Computed values

1. WMo₂S₆, two-dimensional structure, +4.5% biaxial strain in its plane: HISS calculated minimum vertical band gap 1.152 eV
2. Tl2ZnF4 (I4/mmm): DFT (LDA) calculated minimum vertical band gap 3.541 eV
3. Hg3ZnSTe3 (R3m): vdW-DF-cx (remark: doubtful: the gap is so narrow that the bands may be crossed or inverted) calculated minimum vertical band gap 0.036 eV
4. Na₄CuI₅ (No. 166): GW (G0W0 from r²SCAN) calculated minimum vertical band gap 3.485 eV
5. ScSb (P213): M06-SX (remark: doubtful) calculated minimum vertical band gap 0.714 eV
6. ordered Hg₀.₂Mg₀.₈Se₀.₄Te₀.₆ (No. 160), +1.6% uniaxial strain along [11-20], other dimensions held: GW (G0W0 from r²SCAN) calculated minimum vertical band gap 1.755 eV
7. Si3Ge5O16 (P1): HSE12 calculated minimum vertical band gap 6.657 eV
8. Sr2Al2Te5 (P-3m1): HSE06+D3(BJ) calculated minimum vertical band gap 0.875 eV
9. elemental chlorine (Cl) (No. 64): DSH calculated minimum vertical band gap 6.595 eV
10. BaRa₂In₃Si₃H₃ (No. 146): hybrid DFT (HSE06) calculated minimum vertical band gap 1.309 eV
11. RbYBiH (No. 160), on the lattice of RbInBiH: HSE12s calculated minimum vertical band gap 2.037 eV
12. In₂AlSb₃ (No. 44): DFT (r2SCAN) calculated minimum vertical band gap 0.622 eV